Simulation summary

With DFT-PBEsol, we obtain for FeB-type hafnium monosilicide (under 2.5 GPa) a density of states within about 0.2 eV of the Fermi energy of 0.219 states/eV per atom.
With PBEsol+SOC, we obtain for MoSTe (C2/m) a density of states within about 0.2 eV of the Fermi energy of 0.355 states/eV per atom.
With MS-PBEl, we obtain for TiVCr<sub>4</sub> (F-43m) (cell parameters taken from TiTaCr<sub>4</sub>) a density of states within about 0.2 eV of the Fermi energy of 0.674 states/eV per atom.
Calculations on TaNb<sub>3</sub>Mo<sub>4</sub> (Pmm2) with DFT-r2SCAN yield a density of states within about 0.2 eV of the Fermi energy of 0.958 states/eV per atom.
With DFT-PBEsol, we obtain for Y<sub>2</sub>In<sub>2</sub>S (R-3m) a density of states within about 0.2 eV of the Fermi energy of 0.612 states/eV per atom.
With DFT-HSE06, we obtain for ScWB<sub>2</sub> (Amm2) a density of states within about 0.2 eV of the Fermi energy of 0.266 states/eV per atom and a mean carrier speed at the Fermi energy of 6.131 10⁵ m/s.
With DFT (LDA), we obtain for Co<sub>3</sub>Al (Fm-3m) a density of states within about 0.2 eV of the Fermi energy of 1.401 states/eV per atom, a mean carrier speed at the Fermi energy of 1.721 10⁵ m/s, a spin polarization near E<sub>F</sub> of -66.32 % and a maximum local spin moment of 1.488 Bohr magnetons.
With MS-PBEl, we obtain for V2W3N5 (P-6m2) a density of states within about 0.2 eV of the Fermi energy of 0.422 states/eV per atom.
Calculations on YZn<sub>2</sub>Al (R-3m) with PBEsol+SOC yield a density of states within about 0.2 eV of the Fermi energy of 0.516 states/eV per atom and a mean carrier speed at the Fermi energy of 6.145 10⁵ m/s.
With r²SCAN+SOC, we obtain for TiPdAl (P63/mmc) a density of states within about 0.2 eV of the Fermi energy of 0.705 states/eV per atom.
Calculations on TiGaAl (P-6m2) with DFT-HSE06 yield a density of states within about 0.2 eV of the Fermi energy of 0.578 states/eV per atom and a mean carrier speed at the Fermi energy of 4.190 10⁵ m/s.
Calculations on LaYSbC<sub>2</sub> (I4mm) with DFT (LDA) (remark: doubtful) yield a density of states within about 0.2 eV of the Fermi energy of 0.404 states/eV per atom.
With GAM, we obtain for TiAgZnIn (P4mm) a density of states within about 0.2 eV of the Fermi energy of 0.659 states/eV per atom and a mean carrier speed at the Fermi energy of 3.530 10⁵ m/s.
With DFT-PBEsol, we obtain for TiWCoCu (Pmmm) (under uniaxial strain of -1% in the [001] direction) a density of states within about 0.2 eV of the Fermi energy of 0.881 states/eV per atom, a mean carrier speed at the Fermi energy of 3.781 10⁵ m/s, a strain-induced change in total energy of 0.636 meV/atom and an applied uniaxial stress (σ > 0 for tension) of -1.248 GPa.
With DFT-r2SCAN, we obtain for Ti<sub>4</sub>BN<sub>3</sub> (Pm-3m) (cell parameters taken from Hf<sub>4</sub>BN<sub>3</sub>) a density of states within about 0.2 eV of the Fermi energy of 0.437 states/eV per atom.
With DFT (LDA), we obtain for TaWCN (Pmm2) a density of states within about 0.2 eV of the Fermi energy of 0.090 states/eV per atom.